| crystal | symmetry | system | lab value | method | remark | result |
|---|---|---|---|---|---|---|
| GaBAs2 | P3m1 | -1.2% biaxial strain in the (0001) plane | - | PET-OMAD-S+D3(BJ) (machine-learned potential) | - | volume per atom 17.1 Å³/atom |
| Li₂IrSb | #216 | - | - | GGA-PBEsol | - | density of electronic states g(E) within roughly 0.2 eV on either side of the Fermi level 0.452 states/eV per atom; mean magnitude of the group velocity on the Fermi surface 6.881 10⁵ m/s; directionally averaged bare plasma frequency 6.363 eV; product of resistivity and electron mean free path, averaged over directions 9.017 10⁻¹⁶ Ω m² |
| Nb₂WZn | #123 | - | - | r²SCAN | - | softest optical mode frequency at q = 0 (negative if unstable) 145.8 cm⁻¹ |
| ZrVBr6 | P-31m | at 1.5 GPa | - | HISS | - | calculated E_gap 3.02 eV |
| lithium gallium sulfide (LiGaS₂) | #122 | - | LiGaS2 (Pna21): band gap 4.15 eV | r²SCAN0 | - | calculated E_gap 5.23 eV |
| GaSF | #160 | at 6 GPa | - | HSE06+D3 | - | calculated minimum direct energy gap 4.904 eV |
| Mn₂SnS₄ | #65 | +1.5% shear strain between [010] and [100] | - | rev-vdW-DF2+SOC | doubtful: the gap is so narrow that the bands may be crossed or inverted | calculated E_gap 0.07 eV |
| PtPdSi | #129 | - | - | HISS+SOC | - | volume per atom 14.3 Å³/atom |
| Sc₂Ge₂Se₇ | #12 | - | - | r²SCAN | - | enthalpy of formation -0.83 eV atom⁻¹ |
| copper germanium sulfide (Cu₂GeS₃) | #44 | - | - | r²SCAN | - | density of electronic states g(E) within roughly 0.4 eV on either side of the Fermi level 0.111 states/eV per atom |
| BeInAlSe₄ | #82 | - | - | GGA-PBEsol | - | volume per atom 23.6 Å³/atom |
| K₂Tl₃InCl₆ | #5 | - | - | GGA-PBEsol | - | volume per atom 31.2 Å³/atom |
| BaK2HfSe3S | P1 | - | - | r²SCAN | - | compression modulus 23 GPa |
| ZrVP | P-62m | - | - | GGA-PBEsol | - | enthalpy of formation -1.13 eV atom⁻¹ |
| Mg2HgZn3Se6 | P3m1 | - | - | GGA-PBEsol | - | softest optical mode frequency at q = 0 (negative if unstable) 21.11 cm⁻¹; directionally averaged lattice thermal conductivity κL at room temperature 2.703 W/(m·K); 300 K lattice thermal conductivity (LTC) transverse to the c axis 3.570 W/(m·K); isotopically pure lattice thermal conductivity κ_pure at room temperature, averaged over x, y and z 2.804 W/(m·K) |
| CdSc₃C | #221 | - | - | MACE-MPA-0 (machine-learned potential) | - | enthalpy of formation -0.50 eV atom⁻¹ |